Within r2SCAN+rVV10, GaAs(110) slab, initially bare, with Br surface coverage of 17.7 atoms per square nanometre (1.35 nm² supercell) (remark: a lower structure may exist; a rebuilt layer, which a real surface needn't reach; from a provisional projection) is found to have an initial-state average ICOHP of the back bonds to As left unbroken, for surface Ga that gains 1 added Br neighbours of -4.91 eV and a back-bond strength as mean ICOHP after modification, intact Ga–As bonds of surface Ga bonded to 1 added Br of -5.16 eV.